Q: What does ωB97M-V without VV10//ωB97X-D3(BJ) give for gaseous AlMe2(SMe) (name: (methanethiolato)dimethylaluminium) (remark: not checked against measurements)?
A: The mean static electronic polarizability ⟨α⟩ is 13.0 Å^3.

Task: estimate the ωB97M-V without VV10//ωB97X-D3(BJ) result for gaseous InH3(py) (name: trihydrido(pyridine)indium) (remark: not checked against measurements).
Answer: mean static electronic polarizability ⟨α⟩ 15.9 Å^3

Task: estimate the ωB97M-V without VV10//ωB97X-D3(BJ) result for gaseous NiCl2(NMe3) (name: dichloro(trimethylamine)nickel) (remark: not checked against measurements).
Answer: mean static electronic polarizability ⟨α⟩ 15.2 Å^3

Task: estimate the ωB97M-V without VV10//ωB97X-D3(BJ) result for gaseous TiCl3(OEt) (name: trichloro(ethoxo)titanium) (remark: not checked against measurements).
Answer: mean static electronic polarizability ⟨α⟩ 16.4 Å^3

Task: estimate the ωB97M-V without VV10//ωB97X-D3(BJ) result for gaseous Zr(OtBu)3 (name: tris(tert-butoxo)zirconium) (remark: not checked against measurements).
Answer: mean static electronic polarizability ⟨α⟩ 32.3 Å^3

Q: What does ωB97M-V without VV10//ωB97X-D3(BJ) give for gaseous BMe2(NEtMe) (name: (ethylmethylamino)dimethylborane) (remark: not checked against measurements)?
A: The mean static electronic polarizability ⟨α⟩ is 13.0 Å^3.

Task: estimate the ωB97M-V without VV10//ωB97X-D3(BJ) result for gaseous GeHMe (name: hydrido(methyl)germanium) (remark: not checked against measurements).
Answer: mean static electronic polarizability ⟨α⟩ 7.50 Å^3

Task: estimate the ωB97M-V without VV10//ωB97X-D3(BJ) result for gaseous FeBr2(CO) (name: dibromo(carbonyl)iron) (remark: not checked against measurements).
Answer: mean static electronic polarizability ⟨α⟩ 12.9 Å^3

Task: estimate the ωB97M-V without VV10//ωB97X-D3(BJ) result for gaseous InClI2 (name: chlorodiiodoindium) (remark: not checked against measurements).
Answer: mean static electronic polarizability ⟨α⟩ 18.2 Å^3

Q: What does ωB97M-V without VV10//ωB97X-D3(BJ) give for gaseous As(NH2)2 (name: diamidoarsenic) (remark: not checked against measurements)?
A: The mean static electronic polarizability ⟨α⟩ is 7.92 Å^3.

Task: estimate the ωB97M-V without VV10//ωB97X-D3(BJ) result for gaseous HfCpMe3 (name: (cyclopentadienyl)trimethylhafnium) (remark: not checked against measurements).
Answer: mean static electronic polarizability ⟨α⟩ 19.6 Å^3

Task: estimate the ωB97M-V without VV10//ωB97X-D3(BJ) result for gaseous RhBr(CO) (name: bromo(carbonyl)rhodium) (remark: not checked against measurements).
Answer: mean static electronic polarizability ⟨α⟩ 11.1 Å^3

Task: estimate the ωB97M-V without VV10//ωB97X-D3(BJ) result for gaseous GaH(NH2) (name: amidohydridogallium) (remark: not checked against measurements).
Answer: mean static electronic polarizability ⟨α⟩ 6.94 Å^3

Q: What does ωB97M-V without VV10//ωB97X-D3(BJ) give for gaseous ZnCpMe (name: (cyclopentadienyl)(methyl)zinc) (remark: not checked against measurements)?
A: The mean static electronic polarizability ⟨α⟩ is 13.6 Å^3.

Task: estimate the ωB97M-V without VV10//ωB97X-D3(BJ) result for gaseous Ta(NtBu)H2 (name: (tert-butylimido)dihydridotantalum) (remark: not checked against measurements).
Answer: mean static electronic polarizability ⟨α⟩ 16.9 Å^3

Task: estimate the ωB97M-V without VV10//ωB97X-D3(BJ) result for gaseous B(allyl)Me2 (name: (allyl)dimethylborane) (remark: not checked against measurements).
Answer: mean static electronic polarizability ⟨α⟩ 11.8 Å^3